Calculated properties

Compound & Case & Functional & Remark & Result \\
\hline
a-HfO2 with an OH site density of 6.7 sites/nm² & reaction O-H* + Hf(NMe2)4 → O-Hf(NMe2)3* + HNMe2 (Hf(NMe2)4 = tetrakis(dimethylamido)hafnium) at a full inhibitor layer of aniline (bound by aniline + OH* → C6H6N* + H2O; 4.2 per nm²), 1.19 nm² cell & HSE06-D3(BJ)//r2SCAN+rVV10 & not checked against measurements; a surface atom is drawn up, over an unknown barrier; an unconfirmed saddle; one patch of a glass that a learned potential made & TS energy relative to separated reactants 1.81 eV; activation energy from the adsorbed state 2.60 eV; change in transition-state energy on inhibition, inhibited minus uninhibited, most favourable site on each surface 3.86 eV \\
bare tungsten(110) & reaction [C2H3O2]* + HfCp2Cl2 → Cl* + [C2H3O2]Hf(C5H5)2Cl* (HfCp2Cl2 = dichlorobis(cyclopentadienyl)hafnium) at a full inhibitor layer of acetic acid (bound by AcOH → C2H3O2* + ½ H2; 7.4 per nm²), 1.48 nm² cell & r2SCAN+rVV10 & not checked against measurements; from a constrained structure, not a true saddle & TS energy relative to separated reactants 4.89 eV; activation energy from the adsorbed state 5.45 eV \\
m-ZrO2(-111) hydroxylated with 4.5 bridging OH nm⁻² & reaction O-[C3H9Si]* + HfCl4 → O-HfCl3* + [C3H9Si]Cl at a full inhibitor layer of (dimethylamino)trimethylsilane (bound by SiMe3(NMe2) + H* → SiC3H9* + C2H7N; 3.0 per nm²), less one molecule per cell,, 1.33 nm² cell & HSE06-D3(BJ)//r2SCAN+rVV10 & not checked against measurements & TS energy relative to separated reactants -1.22 eV; activation energy from the adsorbed state 1.34 eV; energy of the adsorbed products relative to the separated reactants -2.75 eV; ΔE_rxn (separated reactants → separated products) -1.73 eV \\
methylated amorphous SiO2 with 2.8 × 10¹⁴ Si-CH3/cm² and 1.4 × 10¹⁴ OH/cm² (SiOCH model) & reaction [CH3O3S]* + Ru(EtCp)2 → EtCp* + [CH3O3S]Ru(EtCp) (Ru(EtCp)2 = bis(ethylcyclopentadienyl)ruthenium) at a full inhibitor layer of methanesulfonic acid (bound by MeSO3H + OH* → CH3SO3* + H2O; 0.7 per nm²), 1.45 nm² cell & r2SCAN+rVV10 & not checked against measurements; a higher saddle may lie on the way; from a constrained structure, not a true saddle; one patch of a glass that a learned potential made; the slab may have a lower form & TS energy relative to separated reactants 3.36 eV; activation energy from the adsorbed state 4.02 eV \\
a-Al2O3 with an OH site density of 7.2 sites/nm² & reaction O-H* + WF6 → O-WF5* + HF at a full inhibitor layer of acetic acid (bound by AcOH + OH* → C2H3O2* + H2O; 5.4 per nm²), 1.11 nm² cell & optB88-vdW//r2SCAN+rVV10 & not checked against measurements; an unconfirmed saddle; one patch of a glass that a learned potential made; the reference layer relaxed to a lower form; the slab has a lower form & TS energy relative to separated reactants 2.05 eV; activation energy from the adsorbed state 2.50 eV; change in transition-state energy on inhibition, inhibited minus uninhibited, most favourable site on each surface 2.68 eV \\
bare Cu(111) & reaction [C4H9S]* + MoCl5 → Cl* + [C4H9S]MoCl4 at a full inhibitor layer of butanethiol (bound by BuSH → C4H9S* + ½ H2; 6.1 per nm²), 1.48 nm² cell & r2SCAN+rVV10 & not checked against measurements; a higher saddle may lie on the way; an inhibitor lifts off the surface, over an unknown barrier; from a constrained structure, not a true saddle; includes a rearrangement of the surface; the top may be a constrained point on the way into the layer & TS energy relative to separated reactants 0.88 eV \\
bare Ru(0001) & reaction Hf(OtBu)4 → Hf(OtBu)3* + OtBu* (Hf(OtBu)4 = tetrakis(tert-butoxo)hafnium) at a full inhibitor layer of acetic acid (bound by AcOH → C2H3O2* + ½ H2; 7.6 per nm²), 1.57 nm² cell & r2SCAN+rVV10 & not checked against measurements; a surface atom is drawn up, over an unknown barrier; from a constrained structure, not a true saddle; the inhibitors move aside, over an unknown barrier & TS energy relative to separated reactants 6.66 eV; activation energy from the adsorbed state 7.41 eV; change in transition-state energy on inhibition, inhibited minus uninhibited, most favourable site on each surface 9.10 eV \\
bare (100) face of TiN & reaction Ru(tmm)(CO)3 → Ru(tmm)(CO)2* + CO* (Ru(tmm)(CO)3 = tricarbonyl(trimethylenemethane)ruthenium) at a full inhibitor layer of ethanethiol (bound by EtSH → C2H5S* + ½ H2; 5.0 per nm²), 1.78 nm² cell & optB88-vdW//r2SCAN+rVV10 & not checked against measurements; a higher saddle may lie on the way; from a constrained structure, not a true saddle & TS energy relative to separated reactants 1.32 eV; change in transition-state energy on inhibition, inhibited minus uninhibited, most favourable site on each surface 1.89 eV \\
amorphous Si3N4 with 4.3 NH2 and 4.3 NH per nm² & reaction N-H* + APTES → N-Si(OEt)2(C3H8N)* + EtOH (APTES = (3-aminopropyl)triethoxysilane), 1.16 nm² cell & rev-vdW-DF2//r2SCAN+rVV10 & r2SCAN+rVV10 missed its lab check on barriers; a higher saddle may lie on the way; its edge-sharing tetrahedra may be unusually reactive; one patch of a glass that a learned potential made; the slab has a lower form & TS energy relative to separated reactants 0.20 eV \\